Simulation summary

- TiV2C3 in P21/m, No. 11, spin-orbit: if heavy: linear response in r2SCAN dimensionless e-ph coupling constant 0.66
- Co2NiGe6 in P-3m1, spin-orbit: if heavy: linear response in r2SCAN dimensionless e-ph coupling constant 0.37
- ZrTc4Ge3 in Im-3m, No. 229: linear response in r2SCAN dimensionless e-ph coupling constant 0.47
- TiVTc2 in P4/mmm, No. 123: linear response in r2SCAN dimensionless e-ph coupling constant 0.36